r2SCAN+U+rVV10 predicts that the (001) face of KGdCuO3 (C2/m, no. 12) has an E_vac − E_VBM of 2.18 eV.

r2SCAN gives the (111) face of SrCaZn2As3 (C2/m, no. 12) an E_vac − E_VBM of 3.51 eV.

r2SCAN predicts that the (10-14) face of calcite-type InBO3 (R-3c, no. 167) has an E_vac − E_VBM of 7.12 eV.

r2SCAN predicts that the (42-1) face of monoclinic Gd2MoO6 has an E_vac − E_VBM of 6.33 eV.

r2SCAN+rVV10 gives the (010) face of ZrSnTe4 (Cmc21, no. 36) an E_vac − E_VBM of 4.72 eV.

r2SCAN predicts that the (010) face of Sr2PbO4-type Cd2SnO4 has an E_vac − E_VBM of 6.01 eV.

r2SCAN predicts that the (100) face of MgTe (Fm-3m, no. 225) has an E_vac − E_VBM of 5.17 eV.

r2SCAN gives the (10-1) face of InV3O9 (C2/c, no. 15) an E_vac − E_VBM of 7.98 eV.

r2SCAN predicts that the (100) face of Ca2Sb2O5 (P21/m, no. 11) has an E_vac − E_VBM of 5.08 eV.

r2SCAN+rVV10 predicts that the (001) face of AgIn4GaSe8 (P-42m, no. 111) has an E_vac − E_VBM of 5.66 eV.

r2SCAN+U+rVV10 gives the (100) face of CuMgP2O7 (P-1, no. 2) an E_vac − E_VBM of 7.54 eV.

r2SCAN+U gives the (100) face of spinel MnRh2O4 an E_vac − E_VBM of 4.33 eV.

r2SCAN predicts that the (01-12) surface of Sr3PbNiO6 (R-3c) has an E_vac − E_VBM of 4.28 eV.

r2SCAN predicts that the (001) face of TlV3O8 (P21/m, no. 11) has an E_vac − E_VBM of 6.81 eV.

r2SCAN predicts that the (010) face of Ca2AlF7 (Pnma, no. 62) has an E_vac − E_VBM of 9.21 eV.

r2SCAN gives the (01-12) surface of CaIrF6 (R-3) an E_vac − E_VBM of 6.95 eV.